(101) face of alpha-cristobalite SiO2 carrying 4.9 hydroxyls per square nanometre as single silanols, N atom (in C16H41HfN4; bonded to 2 C and Hf; N-C 1.45 to 1.46 Å, N-Hf 2.03 Å; one of 2 alike) of reacted Hf(NEt2)4 (turned into C16H41HfN4 (with H from the slab, on O)), at a coverage of 0.61/nm²
functional: r²SCAN ΔSCF on r²SCAN+rVV10 geometries
remark: not checked against measurements; other products may be lower
N 1s CLS referenced to N bonded to 2 C and Hf in free Hf(NEt2)4 molecule: -0.16 eV
initial-state part of the N 1s shift (relative to N bonded to 2 C and Hf in gaseous Hf(NEt2)4): 0.38 eV

bare monoclinic HfO2(-111), N atom (in C6H18N3Zr; bonded to 2 C and Zr) of the adsorbed product of the step Zr(NMe2)4 → Zr(NMe2)3* + NMe2*, coverage 0.76 per nm²
functional: HSE06 ΔSCF on r²SCAN+rVV10 geometries
remark: not checked against measurements; the product may have lower forms
nitrogen 1s binding energy minus that of nitrogen bonded to 2 carbon atoms and one zirconium atom in gaseous Zr(NMe2)4: 0.19 eV

bare (0001)-oriented β-Si3N4 surface, N atom (in C8H21N2Si; bonded to 2 C and Si) of reacted SiH2(NEt2)2 (split into C8H21N2Si (on N and Si) and H (on Si)), at a coverage of 0.67/nm²
functional: PBEsol ΔSCF on r²SCAN+rVV10 geometries
remark: not checked against measurements; the surface is metastable, as it has a lower form; other products may be lower
N 1s CLS relative to N bonded to 2 C and one Si in free bis(diethylamino)silane: 1.01 eV